First-principles data

At the r²SCAN level, B bound to the N vacancy in tungsten mononitride [Pm-3m, cubic] (B coordinated by 6 W) shows a minimum B-W distance of 2.15 Å, a B distance to the closest unrelaxed W site (occupied sites only) of 2.03 Å and a distance from B to the nearest N vacancy of 2.9 Å.